1. CoVSrP$_{2}$ (I-4m2, tetragonal), cobalt-site manganese ($\mathrm{Mn_{Co}}$), 1/5 substitution: HSE06 (remark: doubtful) substitution energy -0.10 eV
2. LaYGaAl (F-43m), Zn substituting for Al, 1 in 16: r²SCAN+SOC substitution energy -0.02 eV
3. 2H-silicon carbide, carbon-site bromine (BrC), 1/36 substitution: r²SCAN substitution energy 8.88 eV
4. Ga2SSeTe (Cm), Cl substituting for S, 1 in 6: r²SCAN substitution energy 0.94 eV